Simulation summary

* cadmium orthogermanate (space group Pbam): r2SCAN electron effective mass m* 0.18 mₑ [observed: Cd2GeO4 (amorphous): electron mass = 0.33 m_e]
* Al2Hf2O7 (space group C2/m): r2SCAN+rVV10 electron effective mass m* 0.57 mₑ
* ScGeBiTe4, two-dimensional (2D) nanosheet, +1.5% in-plane biaxial strain: mTASK electron effective mass m* 0.46 mₑ
* SrTaCl7 (space group P21/m): r2SCAN (remark: doubtful) electron effective mass m* 2.41 mₑ
* Ag2ZnSiSSe3 (space group Cm), lattice fixed to that of Ag2CdSiSSe3: LDA (remark: doubtful: the gap is so narrow that the bands may be inverted) electron effective mass m* 0.06 mₑ
* InAl3B2N6 (space group P3m1), at 10 GPa: rev-vdW-DF2 electron effective mass m* 0.81 mₑ
* 2H-barium nickel trioxide (space group P63/mmc), biaxial ε_∥ = -1%, (0001) plane: r2SCAN electron effective mass m* 1.42 mₑ
* PtO2 (space group Pa-3): HSE06 electron effective mass m* 0.51 mₑ